With r2SCAN+rVV10, we obtain for a stack of two AlSiSe₃ monolayers a layer-breathing force constant per unit area (K_z) of 47.3 GPa/nm, a k_s of 8.8 GPa/nm and a vertical separation Δz from the lower layer's top atom to the upper layer's bottom atom of 3.428 angstrom.